- vacancy-compensated N-doped Hf0.5Zr0.5O2 (monoclinic, P21/c) with 3.12% N on anion sites and 1.56% vacancies on O sites, film constrained in plane to the (001) net of the polar phase, biaxially strained by 0%, own lowest-energy orientation, alloy modeled by one Hf16Zr16O61N2 SQS: r2SCAN+rVV10 (remark: not checked against measurements) smallest of the three pseudocubic lattice parameters 5.042 angstrom, intermediate edge length of the pseudocubic cell 5.247 angstrom, longest edge of the pseudocubic cell 5.281 angstrom
- calcium-doped HfO2, antipolar orthorhombic phase (Pbca), 3.12% of cation sites doped, 1.56% of oxygen sites vacant as compensation, film constrained in plane to the (001) net of the polar phase, biaxially strained by 0%, own lowest-energy orientation, alloy modeled by one Hf31CaO63 SQS: r2SCAN+rVV10 (remark: not checked against measurements) smallest of the three pseudocubic lattice parameters 5.021 angstrom, intermediate edge length of the pseudocubic cell 5.057 angstrom, longest edge of the pseudocubic cell 5.235 angstrom
- polar o-Hf0.5Zr0.5O2 with 6.25% of the cations replaced by Ti, film constrained in plane to the (111) net of the polar phase, biaxially strained by -2%, own lowest-energy orientation, alloy modeled by one Hf15Zr15Ti2O64 SQS: DFT (LDA) (remark: not checked against measurements) smallest of the three pseudocubic lattice parameters 4.948 angstrom, intermediate edge length of the pseudocubic cell 4.958 angstrom, longest edge of the pseudocubic cell 5.140 angstrom
- polar orthorhombic (Pca21) Hf0.5Zr0.5O2 with La on 6.25% of the cation sites and compensating vacancies on 1.56% of the O sites, clamped to the polar phase's (111) plane at 0% biaxial strain, in its own lowest orientation, one quasi-random Hf15Zr15La2O63 cell: r2SCAN+rVV10 (remark: not checked against measurements) smallest of the three pseudocubic lattice parameters 5.068 angstrom, intermediate edge length of the pseudocubic cell 5.114 angstrom, longest edge of the pseudocubic cell 5.277 angstrom
- ytterbium-doped tetragonal HfO2 (space group P42/nmc) with Yb on 18.8% of its cation sites and compensating vacancies on 4.69% of its O sites, zero stress, one Hf26Yb6O61 special quasirandom structure (SQS): DFT (r2SCAN) (remark: not checked against measurements; the tetragonal cell is distorted, and is tetragonal only on average; nearer to cubic than to tetragonal) smallest of the three pseudocubic lattice parameters 5.116 angstrom, intermediate edge length of the pseudocubic cell 5.117 angstrom, longest edge of the pseudocubic cell 5.121 angstrom
- Nd-doped monoclinic Hf0.5Zr0.5O2 (P21/c) with Nd on 12.5% of cation sites and charge-compensating vacancies on 3.12% of O sites, zero stress, one Hf14Zr14Nd4O62 special quasirandom structure (SQS): DFT (LDA) (remark: not checked against measurements) smallest of the three pseudocubic lattice parameters 5.133 angstrom, intermediate edge length of the pseudocubic cell 5.199 angstrom, longest edge of the pseudocubic cell 5.269 angstrom
- tetragonal (P42/nmc) Hf0.5Zr0.5O2 with Mg on 3.12% of the cation sites and compensating vacancies on 1.56% of the O sites, clamped to the polar phase's (111) plane at -3% biaxial strain, in its own lowest orientation, one quasi-random Zr16Hf15MgO63 cell: DFT (r2SCAN) (remark: not checked against measurements; the tetragonal cell is distorted, and is tetragonal only on average) smallest of the three pseudocubic lattice parameters 5.124 angstrom, intermediate edge length of the pseudocubic cell 5.128 angstrom, longest edge of the pseudocubic cell 5.276 angstrom
- barium-doped tetragonal Hf0.5Zr0.5O2 (space group P42/nmc) with Ba on 3.12% of its cation sites and compensating vacancies on 1.56% of its O sites, film constrained in plane to the (001) net of the polar phase, biaxially strained by -1%, own lowest-energy orientation, alloy modeled by one Zr16Hf15BaO63 SQS: r2SCAN+rVV10 (remark: not checked against measurements; the tetragonal cell is distorted, and is tetragonal only on average) smallest of the three pseudocubic lattice parameters 4.992 angstrom, intermediate edge length of the pseudocubic cell 5.152 angstrom, longest edge of the pseudocubic cell 5.219 angstrom
- Er-doped monoclinic HfO2 (P21/c) with Er on 6.25% of cation sites and charge-compensating vacancies on 1.56% of O sites, film constrained in plane to the (111) net of the polar phase, biaxially strained by +2%, own lowest-energy orientation, alloy modeled by one Hf30Er2O63 SQS: DFT-PBEsol (remark: not checked against measurements) smallest of the three pseudocubic lattice parameters 4.957 angstrom, intermediate edge length of the pseudocubic cell 5.116 angstrom, longest edge of the pseudocubic cell 5.307 angstrom
- antipolar orthorhombic (Pbca) Hf0.5Zr0.5O2 with Ge on 3.12% of the cation sites, stress-free, one quasi-random Zr16Hf15GeO64 cell: DFT (LDA) (remark: not checked against measurements) smallest of the three pseudocubic lattice parameters 4.963 angstrom, intermediate edge length of the pseudocubic cell 5.009 angstrom, longest edge of the pseudocubic cell 5.181 angstrom
- Ca-doped m-Hf0.5Zr0.5O2 (space group P21/c), 3.12 cat.% Ca, with 1.56% compensating and 3.12% uncompensated vacancies on the O sites, zero stress, one Zr16Hf15CaO61 special quasirandom structure (SQS): DFT-PBEsol (remark: not checked against measurements) smallest of the three pseudocubic lattice parameters 5.112 angstrom, intermediate edge length of the pseudocubic cell 5.188 angstrom, longest edge of the pseudocubic cell 5.292 angstrom
- polar orthorhombic (Pca21) Hf0.5Zr0.5O2 with Sc on 6.25% of the cation sites and compensating vacancies on 1.56% of the O sites, clamped to the polar phase's (111) plane at +1% biaxial strain, in its own lowest orientation, one quasi-random Hf15Zr15Sc2O63 cell: DFT (LDA) (remark: not checked against measurements) smallest of the three pseudocubic lattice parameters 5.012 angstrom, intermediate edge length of the pseudocubic cell 5.048 angstrom, longest edge of the pseudocubic cell 5.205 angstrom